Formula; Space group; Case; Theory; Remark; Result
ordered Hf0.5Zr0.5N; P-6m2; (11-20) slab, 4.7 Å film; r²SCAN; -; work function φ 3.77 eV
Hf2TiNi4Si4; Immm; Co substituting for Ni, 1 in 12; GGA-PBEsol; -; DOS near EF (about ±0.4 eV) 0.435 states/eV per atom
hcp Co; P6_3/mmc; substitutional germanium atom (GeCo), 6.25% Ge; r2SCAN-L; -; "DOS near EF (about ±0.4 eV) 0.900 states/eV per atom; spin polarisation in the vicinity of the Fermi level -58.96 %; total spin magnetic moment of the cell 23.12 μB; maximum spin magnetic moment on a single atom 1.653 μB"
Ru2CoAl3; P4/mmm; (101) slab, 13.9 Å film; HSE; doubtful: the cells may be in different spin or electronic states, so their differences needn't come from the stated change; work function φ 4.05 eV